Simulation summary

When Sn5Ge [F222] (-3% biaxial strain in the (001) plane, other dimensions held) is calculated with GGA-PBEsol, the avg. NN distance rNN is 2.879 Å, the shortest center-to-vertex distance in the Ge coordination polyhedron is 2.792 Å and the maximum distance from Ge to its first-shell neighbors is 3.021 Å.
We ran PET-OMAD-S (machine-learned potential) on ordered InP0.5As0.5 [P-4m2] (-1.5% biaxial strain in the (001) plane) and found that its volume per atom is 26.4 Å³ per atom.